Task: estimate the HSE06+D3(BJ) result for a two-dimensional (2D) nanosheet of monoclinic ordered HfSe1.25Te0.75 (space group Pm) (1 monolayer) (remark: doubtful: this k-mesh is coarse for a metal).
Answer: VBM depth below vacuum 5.36 eV

Task: estimate the DFT-LDA result for a two-dimensional (2D) nanosheet of In8TeS2Se5 (remark: doubtful).
Answer: VBM depth below vacuum 5.98 eV

Q: What does DFT-LDA give for monoclinic InTaO3(100) surface (space group C2/m) (t_film = 9.5 Å)?
A: The VBM depth below vacuum is 5.56 eV.

Task: estimate the r2SCAN meta-GGA result for the (010) surface of CdHg2S3 (space group Cc) (12.4 Å film).
Answer: VBM depth below vacuum 5.87 eV

Q: What does GGA-PBEsol give for perovskite CaPbO3(001) surface (t_film = 11.3 Å)?
A: The VBM depth below vacuum is 6.02 eV.

Task: estimate the rVV10 result for a sheet of HfSnS4 (space group C2/c) (2 layers).
Answer: VBM depth below vacuum 6.81 eV

Q: What does GGA-PBEsol give for orthorhombic CaMg2S3(010) surface (space group Immm) (t_film = 5.4 Å)?
A: The VBM depth below vacuum is 5.38 eV.

Task: estimate the GAM result for a two-dimensional (2D) nanosheet of hexagonal WTe2 (space group P-6m2) (2L).
Answer: VBM depth below vacuum 4.44 eV